Simulation summary

formula	space group	functional	calculated smallest direct gap [eV]
CrFeCoO4	Imma	r2SCAN+U	1.89
KAs4O6Br	P6/mmm	r2SCAN+rVV10	3.88